With r²SCAN+rVV10, we obtain for CsTeCl$_{6}$ (space group R$\bar{3}$m) an atomic volume of 31.9 A^3/atom.
Calculations on NiPd$_{4}$Pt (space group C2/m) with r²SCAN yield a logarithmic volume derivative of the magnetic moment of 0.88 and a bulk modulus of 192 GPa.
Calculations on SrRhAuGa$_{2}$ (space group P4/nmm) with r²SCAN yield a mean Bader charge on strontium atoms of 1.43 e, a mean Bader charge on rhodium atoms of -0.81 e, a mean Bader charge on gold atoms of -1.23 e and a mean Bader charge on gallium atoms of 0.31 e.
With r²SCAN, we obtain for TaNiRh$_{2}$ (space group P4/mmm) an absorption cross section per unit volume of a small sphere in water from 400 to 700 nm of 6.5 μm²/μm³ and an absorption cross section per unit volume of a small sphere in water from 700 to 1350 nm of 2.7 μm²/μm³.
Calculations on Mg$_{2}$In$_{2}$Sn$_{3}$ (space group Cmmm) with r²SCAN yield a real permittivity ε′ at 633 nm of -38 and an imaginary dielectric function ε$_{2}$(633 nm) of 26.
Calculations on NiAlW$_{2}$O$_{8}$ (space group P1) with HSE06 yield a calculated energy band gap of 1.30 eV.
With r²SCAN+U shifted to the HSE06 gap, we obtain for Sr$_{2}$NiRhO$_{6}$ (space group I4/m) a calculated onset energy in excess of the band gap E$_{g}$ of 0.08 eV, a lowest photon energy with direct absorption coefficient α$_{dir}$ ≥ 10 μm⁻¹ of 1.56 eV, a linear absorption coefficient (direct transitions, 589 nm) of 49 per μm and a photovoltaic efficiency limit of a 0.5 μm film from direct optical transitions of 31.3 %.
Calculations on IrP$_{2}$ (space group P2$_{1}$/c) with r²SCAN yield a ⟨V$_{Bader}$⟩(Ir) of 16.5 Å^3 and a ⟨V$_{Bader}$⟩(P) of 14.7 Å^3.
With r²SCAN, we obtain for SmCoC$_{2}$ (space group Cc) a rigidity modulus of 93.4 GPa, a Young's modulus of 238 GPa, a transverse contraction ratio of 0.28, a density of 7.75 g/cc, a bulk modulus of 175 GPa and a universal anisotropy factor A$_{U}$ of 0.25.
Calculations on Sc$_{3}$PTe$_{2}$ (space group C2/m) with r²SCAN yield an atomic volume of 23.1 A^3/atom.
Calculations on Sc3GaO6 (space group R-3) with GW (G0W0@r²SCAN) yield a calculated minimum vertical gap between the valence and conduction bands of 7.18 eV, a Z(VBM) of 0.77, a CBM quasiparticle weight Z of 0.80, a calculated fundamental gap including spin–orbit effects of 7.10 eV and a calculated minimum direct band gap with spin-orbit coupling of 7.18 eV.
With r²SCAN+rVV10, we obtain for CsCu$_{2}$TcBr$_{8}$ (space group C2/m) an atomic volume of 30.2 A^3/atom.
Calculations on LaPtGa (space group P$\bar{6}$m2) with r²SCAN yield a R(450 nm) of 46 %, a R(550 nm) of 47 %, a R(633 nm) of 61 % and a R(650 nm) of 61 %.
Calculations on In$_{2}$Sn$_{2}$S$_{3}$ (space group C2/c) with r²SCAN+rVV10 yield an imaginary part of the interband dielectric function at 0.5 eV of 4.1, an imaginary part of the interband dielectric function at 0.75 eV of 5.5, an imaginary part of the interband dielectric function at 1 eV of 8.7, an imaginary part of the interband dielectric function at 1.25 eV of 11, an imaginary part of the interband dielectric function at 1.5 eV of 16 and an imaginary part of the interband dielectric function at 2 eV of 18.
With r²SCAN, we obtain for Ta$_{4}$VRu$_{3}$ (space group Pmmm) a mean Bader charge on tantalum atoms of 0.88 e, a mean Bader charge on vanadium atoms of 0.38 e and a mean Bader charge on ruthenium atoms of -1.30 e.
With r²SCAN+U, we obtain for CaMn$_{3}$Ga$_{4}$O$_{12}$ (space group Im$\bar{3}$) an imaginary part of the interband dielectric function at 3 eV of 0.72 and an imaginary part of the interband dielectric function at 5 eV of 3.7.